## the gas-phase oxidative addition RhH(PF3)3 + HCl → RhH2Cl(PF3)3
ωB97X-D3(BJ) results
Hirshfeld charge on the Rh in the first reactant: -0.06 e
Cl-H distance (reacting bond in the second reactant): 1.28 Å
Cl-H Mayer bond order (reacting bond in the second reactant): 0.99
Hirshfeld charge on the Cl in the second reactant: -0.13 e

## the gas-phase oxygen transfer Rh(hfac)(CO) + N2O → RhO(hfac)(CO) + N2, hfac: hexafluoroacetylacetonate
ωB97X-D3(BJ) results
Hirshfeld charge on the Rh in the first reactant: 0.31 e
N-O distance (reacting bond in the second reactant): 1.18 Å
N-O Mayer bond order (reacting bond in the second reactant): 1.74
Hirshfeld charge on the N at the reaction site in the second reactant: 0.22 e